Computed values

With r2SCAN meta-GGA, we obtain for MgGa2C2 (P21/m, #11) a formation energy of -0.03 eV per atom.

With r2SCAN meta-GGA, we obtain for CoPd2Au4Zn5 (P4/mmm) a volume of 14.8 Å³ per atom.

With PBEsol+DMFT at 600 K with a fixed double counting, we obtain for B2 CoGa (Pm-3m) (double counting: fixed, bands: pbesol, kelvin: 600) a magnetic ions' share of the states at the poorer edge of the gap by DMFT, taken as 0 if there is no gap or a wide band sets it of 0.00 %.

Calculations on the (1 0 -1) facet of NaLi3Hg2O4 (Pm, #6) with r2SCAN meta-GGA yield a surface energy of 0.37 J/m².

Calculations on V2As2O7 (I41md, #109) with r2SCAN+U yield a largest atomic moment of 0.69 μB, a magnetisation of 0.00 T and a lead of parallel spins over the best other order of -6 meV per magnetic atom.

Calculations on V5FeNi2 (P-4m2, #115) with r2SCAN meta-GGA yield a shear modulus of 103 GPa and a Young's modulus of 262 GPa.

Calculations on Mg3SiPN5 (P212121) with r2SCAN+rVV10 yield a net magnetic moment of 0.00 μB per atom.

With r2SCAN meta-GGA, we obtain for RbNdTa2O6 (P4/mmm, #123) (without spin polarization) a density of 8.68 g/cm³ and a states at Fermi level of 0.28 per eV per atom.

With r2SCAN+rVV10, we obtain for ScSn2Bi3 (P3m1) a net magnetic moment of 0.00 μB per atom.

Calculations on Mn4Ni3Cu8Au (P4/mmm) with r2SCAN meta-GGA yield a spin polarisation of a current along its best direction of 51 %, a largest altermagnetic splitting of 0.64 eV, a mean altermagnetic splitting of 0.104 eV and a lead of the best altermagnetic order over the best other of 42.7 meV per magnetic atom.

Calculations on ZnGeC (P1, #1) with r2SCAN meta-GGA yield a density of 5.06 g/cm³ and an energy above competing phases of 55 meV/atom.

With r2SCAN+U, we obtain for SrGdMnRhO6 (Pc) a volume of 11.5 Å³ per atom.

With r2SCAN meta-GGA, we obtain for TlMnO3 (Pnma) a shear modulus of 56 GPa and a Young's modulus of 152 GPa.

With DFT (PBEsol), we obtain for the (10-11) facet of Sc3HfIrPt3BiSb3 (R3m, #160) (remark: may be polar) a surface energy of 1.54 J/m².

With SCAN, we obtain for SiSCl2 (Pna21, #33) a density of 2.01 g/cm³. Experiment gives SiSCl2 (phase not stated) a density of 2.04 g/cm³ (138 K, monoclinic, X-ray density).

With r2SCAN+rVV10, we obtain for Zr3O7 (C2/m) a density of 5.39 g/cm³, an energy above competing phases of 69 meV/atom and a cohesive energy of 7.15 eV/atom.